DFT results

gas-phase dissociative ionization e⁻ + InMe3(NCMe) → InMe2(NCMe) + CH3⁺ + 2 e⁻, NCMe: acetonitrile by r²SCAN-D4//ωB97X-D3(BJ) (remark: not checked against measurements) → thermodynamic threshold energy at 0 K 12.66 eV
OH-terminated m-HfO2(-111) (terminal OH: 2.3 nm⁻², bridging OH: 2.3 nm⁻²), Si atom (bonded to 2 N and 2 C) of intact adsorbed SiMe2(NMe2)2, adsorption density 0.76 nm⁻² by r²SCAN+rVV10 → shortest Si-N bond distance 1.74 Å, maximum Si–N bond length 1.81 Å, shortest Si-C bond distance 1.86 Å, maximum Si–C bond length 1.87 Å, perpendicular height above the outermost heavy atom of the adsorbate-free substrate 2.2 Å
LuNi2Si2 (space group I4/mmm), r2SCAN structure by r²SCAN+SOC + Boltzmann transport with a constant mean free path (remark: not checked against measurements) → three-axis average of the transverse orbital MR at a field-mean free path product of 100 T nm 0.76 %, three-axis average of the transverse orbital MR at a field-mean free path product of 1000 T nm 23 %, orbital contribution to the longitudinal magnetoresistance at Bλ = 100 T nm, averaged over x, y and z 0.38 %, orbital contribution to the longitudinal magnetoresistance at Bλ = 1000 T nm, averaged over x, y and z 11 %
step from cyclo[C(CHCH)CH(O)CHCHCHCH]* and O* (initial state) to cyclo[C(CHC)CH(O)CHCHCHCH]* and OH* (final state) on the Ru(10-15) facet by RPBE//rev-vdW-DF2 → Ea relative to separately adsorbed reactants 1.34 eV
dissociative electron attachment to gas-phase MnO3 yielding MnO2⁻ + O by ωB97M-V//ωB97X-D3(BJ) (remark: not checked against measurements; unsure, as CCSD(T) disagrees; the double hybrid and the other functionals disagree) → thermodynamic threshold energy at 0 K 0.94 eV
HCHO on the Si-terminated (111) surface of C54-phase TiSi2 by r²SCAN+rVV10//rev-vdW-DF2 (remark: the same calculation in rev-vdW-DF2 missed its lab check on binding energies) → free energy of adsorption with harmonic vibrational contributions at 200 °C and 10 Pa -0.40 eV, free energy of adsorption with harmonic vibrational contributions at 300 °C and 10 Pa -0.13 eV, free energy of adsorption with harmonic vibrational contributions at 400 °C and 10 Pa 0.13 eV
gas-phase abstraction reaction of GaF3 with CH3 to give GaF2 and CH3F by transition-state theory with Eckart tunneling on CCSD(T)//ωB97X-D3(BJ) (remark: this method's rates of abstraction were about tenfold off measurements; a large T1 diagnostic; its basis overbinds saddles with such heavy atoms, so the barrier is probably too low) → log10 k_HPL at 100 °C (k in cm³/molecule/s) -30.4, log10 k_HPL at 200 °C (k in cm³/molecule/s) -26.6, log10 k_HPL at 300 °C (k in cm³/molecule/s) -24.0, log10 k_HPL at 400 °C (k in cm³/molecule/s) -22.2
CH2-bridged OSG (SiCOH) with CH2 at 25% of the bridging sites (modeled as Si32C16O48H32), reaction Si-C + HF → Si-F + H-C of one molecule with one Si-C bond, post-reaction structure, single representative site, starting from Si-C length 1.86 Å, attacked Si coordination 2 O + 2 C, leaving C coordination 2 H + 2 Si, angles at C of 107, 110 and 115 deg to the bond by r²SCAN+rVV10 (remark: the glass is a bond-switching model) → Si–C distance for the scissile bond (attacked to departing atom) 3.27 Å, interatomic distance from the attacked Si center to the F of the reacting molecule 1.60 Å, separation of the migrating hydrogen from the molecule-derived fluorine 2.50 Å, distance between the leaving-group carbon and the transferring hydrogen 1.10 Å
HfZrO4 (space group P-1), Si_Zr, atomically ordered alloy by DD-RSH-CAM → minimum Si–O interatomic distance in charge state -1 1.65 Å, silicon displacement from the lattice site in the -1 charge state 0.65 Å, minimum Si–O interatomic distance in charge state -2 1.74 Å, silicon displacement from the lattice site in the -2 charge state 0.52 Å
H-covered Si(001)-2×1, reaction SiH2(g) + H* → SiH3* (insertion in a surface bond) at a surface Ge atom next to Ge, 2.36 nm² cell by RPBE//r²SCAN+rVV10 (remark: not checked against measurements; a structure isn't fully relaxed) → reaction energy with the separated reactants as the zero of energy, to the product -2.59 eV
C-substituted Pca2₁ ZrO2, 3.12% of cation sites, zero stress, single Zr31CO64 SQS cell, homogeneous polarization switching with polar and spacer layers interchanged by r²SCAN+rVV10 (remark: this method missed its lab check; real films switch at far lower fields) → intrinsic switching field from the maximum slope of the energy path, forward 10.1 MV/cm, intrinsic coercive field from the maximum slope of the switching path, backward 4.9 MV/cm
gaseous SbHBr⁻, anion of: bromohydridoantimony by ωB97M-V//ωB97X-D3(BJ) → spin degeneracy of the electronic ground state 1
reaction Ni(tmeda)* → Ni* + tmeda* on Al/Ni-terminated NiAl(110), tmeda: tetramethylethylenediamine by harmonic transition-state theory on optB88-vdW//rev-vdW-DF2 (remark: the same calculation in rev-vdW-DF2 missed its lab check on barriers; DFT didn't follow the whole path) → log10(kf/s⁻¹) at 200 °C 3.4, log10(kf/s⁻¹) at 300 °C 5.1, log10(kf/s⁻¹) at 400 °C 6.2, base-10 logarithm of the per-site reverse rate constant in s⁻¹ at 300 °C and unit coverages 10.1
cobalt film strained to the in-plane lattice constant of bare cubic TaN(100) by r²SCAN+rVV10 (remark: this method missed its lab check on wetting; depends on the slab's thickness, as the crystal is unstable; includes a change of the substrate itself; a soft, vacancy-free slab, unlike the real crystal; the slab's layers can slide, which moves energies by 0.2 eV; the reference is hcp Co, though this method puts fcc lower) → film growth energy per atom for ML 1 with unstrained bulk metal as the reference (negative sign = wetting) 0.61 eV, film growth energy per atom for monolayer 2, referenced to the relaxed bulk metal -0.24 eV, areal energy cost of depositing the first monolayer from the bulk metal (negative if favorable) 1.01 J/m^2
V_O in a stack of (001) m-HfO2 between (001) TaN electrodes, interface #1, 4.4 Å from the electrode's outermost atomic layer, in the monoclinic phase of HfO2, CN = 3 (Hf), 7.5×10¹³/cm² by LAK (remark: one site in one model; only its sign was checked against measurements) → electron injection barrier shift (positive = EWF increase) -0.01 eV
CH3NH* → CH3N* + H* on Mo(321) by harmonic transition-state theory on r²SCAN+rVV10//rev-vdW-DF2 (remark: the same calculation in rev-vdW-DF2 missed its lab check on barriers) → log10(kf/s⁻¹) at 200 °C 4.2, log10(kf/s⁻¹) at 300 °C 5.8, log10(kf/s⁻¹) at 400 °C 6.9, base-10 logarithm of the per-site reverse rate constant in s⁻¹ at 300 °C and unit coverages -0.8
borophosphosilicate glass with three B and two P to 14 Si (modelled as Si28B6P4O75), reaction B-O + HF → B-F + H-O of one molecule with one B-O bond, at one 1.35 Å bond picked as typical, with the attacked B bonded to 3 O, and the leaving O to 1 B and 1 Si at an angle of 142° to the bond by r²SCAN+rVV10 (remark: barely checked against measurements; the glass is a bond-switching model; probably about 0.2 eV too low, to judge by coupled cluster on molecules; the highest of 2 saddles) → ETS (vs. free gas + empty glass) 0.74 eV, barrier height from the molecule's lowest-energy configuration adjacent to the bond 1.20 eV
gas-phase reaction Ta(NEt2)5 → Ta(NHEt)(NEt2)4 + C2H4 by ωB97M(2)//PBE0-D3(BJ) (remark: not checked against measurements) → one-step enthalpic barrier at 298 K 288.7 kJ mol⁻¹
gas-phase reaction ZrCl3(O2CH) → ZrHCl3 + CO2 by ωB97M-V//PBE0-D3(BJ) (remark: not checked against measurements; the saddle lies below the separated products) → one-step enthalpic barrier at 298 K 173.6 kJ mol⁻¹, single-step Gibbs free energy barrier at 298 K and 1 bar 174 kJ mol⁻¹, single-step Gibbs free energy barrier at 500 K and 1 bar 175 kJ mol⁻¹, single-step Gibbs free energy barrier at 700 K and 1 bar 175 kJ mol⁻¹
V_O with added F near the a-SiO2/a-InGaZnO4 interface (model 2), d_int = 5.7 Å (in a-SiO2, from interface #1) by HSE06 hybrid DFT (remark: one site in one model; not checked against measurements) → binding energy of F relative to a free F atom (positive if bound), charge state +1 before and after binding 6.92 eV, binding energy of F relative to a free F atom (positive if bound), charge state 0 before and after binding 3.63 eV, energy gain on capture of a free F atom (positive if bound), Fermi level at the a-InGaZnO4 valence band maximum 4.00 eV, Eb(F) at EF = midgap of a-InGaZnO4 (vs. free F atom, Eb > 0 means bound) 5.31 eV, fluorine binding energy (positive when bound, relative to the free atom) for EF at the bottom of the conduction band of amorphous InGaZnO4 4.67 eV
Co (space group Fm-3m), interstitial O, ferromagnetic, under 1 bar of O2, if no compound forms by r²SCAN on rescaled RPBE geometries (remark: the same calculation in RPBE missed its lab check on heats of solution; this functional tends to overestimate metals' moments) → log10 of the equilibrium concentration of dissolved O in atoms per host atom at 400 °C -2.5, log10 of the equilibrium concentration of dissolved O in atoms per host atom at 800 °C -3.2
AlF2I* → AlFI* + F* on Al/Ir-terminated IrAl(110) by optB88-vdW//rev-vdW-DF2 (remark: the same calculation in rev-vdW-DF2 missed its lab check) → transition-state energy relative to the gas-phase reactant -1.62 eV
P substituting for Al at the Σ7 (321)[-111] symmetric tilt grain boundary in CsCl-type RuAl, most stable site, one solute atom per 1.00 nm² by r2SCAN meta-GGA → smallest P-Ru spacing around the P solute 2.31 Å, smallest P-Al spacing around the P solute 2.72 Å, Bader charge of the P solute -0.30 e, Voronoi volume of the P solute 11.7 Å³
bare wurtzite ZnO(10-10), reaction HfCl3* → HfCl2* + Cl* (further dissociation; following HfCl4 → HfCl3* + Cl*; the grafted Hf is bonded to three O of the surface), 1.34 nm² cell by r²SCAN+rVV10 → TS bond length of the Hf–Cl bond that is cleaved 3.09 Å, lower bound on the imaginary mode frequency at the first-order saddle point 55 1/cm
lone gold adatom on suspended monolayer 1H-WS2 with one W vacancy and its entire first S coordination shell of six atoms also vacant, as adsorbed, periodic sheet model with 74 atoms by HSE06+rVV10 on r²SCAN+rVV10 geometries → energy of the highest occupied state referenced to the atom-side vacuum level -5.89 eV, ε_LUMO relative to E_vac on the atom's side -5.45 eV
amorphous Al2O3 with 7.2 OH per nm², reaction O-H* + Ru(EtCp)(NC4H4) → O-Ru(NC4H4)* + EtCpH (Ru(EtCp)(NC4H4) = (ethylcyclopentadienyl)(pyrrolyl)ruthenium), 1.11 nm² cell, gas at 10 Pa by transition-state theory on HSE06-D3(BJ)//r²SCAN+rVV10 (remark: r2SCAN+rVV10 missed its lab check on sticking probabilities; a lower path may exist; one patch of a glass that a learned potential made; the slab has a lower form; with estimated vibrations) → log10 of the forward rate constant from the adsorbed state (s⁻¹) at 250 °C -13.8
vacant O site near the boundary between non-crystalline Al2O3 and non-crystalline InGa3Zn2O8, 1.6 Å deep in a-InGa3Zn2O8 from interface 2, bonded to 1 Ga and 2 Zn, for EF at the valence band edge of a-InGa3Zn2O8 and O2 molecules as the reservoir by HISS (remark: one site in one model; not checked against measurements) → E_f (q = +1) 0.80 eV, E_f (q = 0) 3.96 eV
amorphous InGaZnO4, O atom (bonded to 2 Ga and 1 Zn; 3.32 Å from the defect) at interstitial H (charge +1; as a hydroxyl; nearest metals In at 2.5 Å, Ga at 2.6 Å, Ga at 2.7 Å, Zn at 2.7 Å and In at 3.0 Å) by LAK on r²SCAN geometries (remark: such values missed their lab check; a learned potential made the glass) → C_Q(¹⁷O) 4.42 MHz
Bi-substituted 3C-SiC (F-43m, 1.56% of the C sublattice, dopant concentration 7.6×10²⁰ cm⁻³), neutral dopants arranged periodically, fixed undoped r2SCAN cell, without spin-orbit interaction by TASK on r²SCAN geometries (remark: not checked against measurements) → ΔEC on doping, lowest sublevel of the split edge -0.452 eV, Bloch spectral weight of the lowest-lying level of the split CB edge 31 %, energy shift on doping of the second-lowest component of the split conduction band minimum 0.056 eV, spectral weight of the second-lowest CBM-derived level 65 %
In-Ga-Zn oxide (amorphous, 1:1:4 metal atomic ratio), Zn atom (bonded to 5 O; 3.89 Å from the defect) at interstitial H (charge -1; as H on metal; nearest metals Zn at 1.6 Å, Zn at 1.8 Å, In at 2.9 Å, Zn at 3.0 Å and In at 3.3 Å) by r2SCAN meta-GGA (remark: not checked against measurements; a learned potential made the glass; usually not the lowest form at this charge; without the cell's charged background, about 0.2 eV higher per unit of positive charge; with the core hole its sign may differ) → Zn 1s binding energy shift without final-state effects, relative to the Zn average in the defect-free film -0.35 eV, Zn 1s BE shift (initial state only, same atom, defective minus pristine) -0.03 eV
CH3CC* → CH2CC* + H* on the Si-terminated CoSi2(111) surface by rev-vdW-DF2 (remark: not checked against measurements) → reaction energy with each species adsorbed separately 0.46 eV
CuAu-I ordered InGaAs2 (space group P-4m2), (H_i–Vac_As) defect complex, In and Ga in alternate (001) planes (the real alloy is mostly random), charge 0, atom: Ga with 1 H at 1.57 Å and 3 As at 2.46 Å, 1.6 Å from the defect by r²SCAN ΔSCF (remark: such values missed their lab check, which had only other elements; one k-point can split like atoms by about 0.3 eV) → Ga 2p binding energy shift with respect to the pristine bulk -0.38 eV, Ga 2p initial-state CLS vs. defect-free bulk -0.40 eV, final-state contribution to the Ga 2p core-level shift relative to the perfect crystal 0.02 eV